We ran r2SCAN+rVV10//rev-vdW-DF2 on cyclo-C(CH2CH3)CH2CH2CH2CH2 adsorbed on Ru(10-11) (remark: the same calculation in rev-vdW-DF2 missed its lab check) and found that its ΔEf [CH4(g)/H2(g) reference] is 4.66 eV. When Mo((CH3)3CN)2(C2H4)Cl adsorbed on Mo(110) is calculated with r2SCAN+rVV10//rev-vdW-DF2 (remark: the same calculation in rev-vdW-DF2 missed its lab check; some starts fell apart, so it may be short-lived), the formation energy relative to Mo(s), CH4(g), NH3(g), HCl(g) and H2(g) is 3.10 eV. When an O-O dimer formed by self-trapped holes (peroxide, defect charge +2) in a-InGaZnO4 (arithmetic mean over sites at the VB maximum, EC − EF = 0, reference: pristine film) is calculated with HSE06 hybrid DFT (remark: a learned potential made the glass; not checked against measurements, and a related check on crystals missed), the defect formation energy E^f[X^q] for q = +2 is 3.37 eV. We ran r2SCAN+rVV10//rev-vdW-DF2 on the CH2CCH adsorbate on Ir(111) (remark: the same calculation in rev-vdW-DF2 missed its lab check) and found that its ΔEf [CH4(g)/H2(g) reference] is 2.59 eV.